Sc6Lu2InS3 (C2/m) by HSE06 → N(E) within ~0.4 eV of E_F 0.769 states/eV per atom
1T-manganese diselenide (P3̄m1, #164) by PBEsol+SOC → N(E) within ~0.4 eV of E_F 0.583 states/eV per atom, maximum local spin moment 3.020 μB, maximum absolute local orbital moment 0.034 μB; vs experiment: MnSe2 (cubic, Pa-3): ordered moment = 5 μB (for Mn, 4.2 K)